Computed values

Within the RPA on formation and cohesion (on PBE's orbitals), half-Heusler titanium nickel stannide is found to have a RPA formation energy of -0.59 eV/atom and a RPA cohesive energy of 4.41 eV/atom.

Within the RPA on formation and cohesion (on PBEsol's orbitals), Ba2LaAl2NbO9 [P-3m1] is found to have a RPA formation energy of -3.28 eV/atom.

Within the RPA on formation and cohesion (on PBEsol's orbitals), Ti2Al3 [P4/m] (remark: from hcp Ti) is found to have a RPA formation energy of -0.42 eV/atom.

Within the RPA on formation and cohesion (on PBEsol's orbitals), SrY2TiO6 [P2_1] (remark: from hcp Ti) is found to have a RPA formation energy of -3.53 eV/atom.

LiNbN2 [I41/amd] was studied in the RPA on formation and cohesion (on PBEsol's orbitals), where its RPA formation energy equals -0.94 eV/atom.

Co2AlSi2 [P-3m1] was studied in the RPA on formation and cohesion (on PBEsol's orbitals) (remark: from ferromagnetic hcp Co), where its RPA formation energy equals -0.42 eV/atom.

Experiment gives LaN (Fm-3m) a formation enthalpy of -72 kcal/mol (298 K). B1 lanthanum mononitride was studied in the RPA on formation and cohesion (on PBE's orbitals), where its RPA formation energy equals -1.35 eV/atom.

Ti4N5 [I4/m] was studied in the RPA on formation and cohesion (on PBEsol's orbitals) (remark: from hcp Ti), where its RPA formation energy equals -1.49 eV/atom.